Q: What does r2SCAN meta-GGA give for the (100) surface of FeRhPd (P4/nmm) (film thickness 5.4 Å)?
A: The calculated bandgap is 0.00 eV.

Task: estimate the optPBE-vdW result for Ta4Ir5Zn (P4/mmm).
Answer: density of states within about 0.2 eV of the Fermi energy 0.733 states/eV per atom

Q: What does PBEsol+SOC give for platinum replacing lithium (site 3 of 3) in Li3TaO4 (P2/c) (sublattice concentration 1/12)?
A: The total spin moment m_s of the cell is 0.979 μ_B, the highest spin magnetic moment among all atomic sites is 0.568 μ_B and the maximum absolute m_orb over all atomic sites is 0.162 μ_B.

Q: What does SCAN+rVV10 give for NaZn7O8 (Fmm2) (close pair) (remark: doubtful: it includes the strain energy of another functional's geometry)?
A: The pair interaction energy (negative = attractive) is 0.241 eV.

Q: What does MACE-MPA-0+D3(BJ) (machine-learned potential) give for a neutral calcium vacancy in CaCO3 (P-1) (30-atom simulation cell, with respect to the elemental phases)?
A: The formation enthalpy is 9.19 eV.

Task: estimate the PET-OMat-S (machine-learned potential) result for Ba2ZnAsSb (Cmc21).
Answer: Hill shear modulus 17.28 GPa, modulus of elasticity (Hill average) 44.27 GPa, ω_max(Γ) of the simulation cell 154.1 cm⁻¹, Poisson's ratio (Voigt–Reuss–Hill average) 0.281, longitudinal sound velocity v_l (polycrystalline) 3.307 km s⁻¹ and polycrystalline transverse sound velocity 1.827 km s⁻¹

Q: What does DFT (PBEsol) give for the (10-10) surface of Mg3Y3Rh2Zn (P-62m) (film thickness 19.2 Å)?
A: The WF is 3.16 eV.

Task: estimate the HSE06 hybrid DFT result for a neutral Fe-on-Hf antisite in HfFeCo4 (F-43m) (24-atom cell).
Answer: density of states within about 0.4 eV of the Fermi energy 0.435 states/eV per atom, spin polarization P close to the Fermi level -29.60 %, total spin moment m_s of the cell 41.52 μ_B and highest spin magnetic moment among all atomic sites 3.351 μ_B

Task: estimate the r2SCAN meta-GGA result for VPt2SSe5 (Cm).
Answer: highest spin magnetic moment among all atomic sites 1.266 μ_B

Q: What does r2SCAN meta-GGA give for the (10-10) surface of Ca2Pd (P-62m) (film thickness 6.8 Å)?
A: The specific surface energy is 0.51 J m⁻².

Q: What does PET-OMat-S (machine-learned potential) give for a neutral niobium vacancy (14-fold site) in Nb8Pd (I4/mmm) (27-atom supercell, Pd-rich conditions)?
A: The formation enthalpy is 2.81 eV.

Q: What does DFT-LDA give for a neutral silicon vacancy in Fe3Si (P4/mmm) (simulation box of 32 atoms)?
A: The density of states within about 0.4 eV of the Fermi energy is 0.974 states/eV per atom, the spin polarization P close to the Fermi level is 11.09 %, the total spin moment m_s of the cell is 27.11 μ_B and the highest spin magnetic moment among all atomic sites is 2.218 μ_B.